Sr2BiTaO6 (Pmm2), at 2 GPa by vdW-DF2 → volume per atom 17.5 Å³ per atom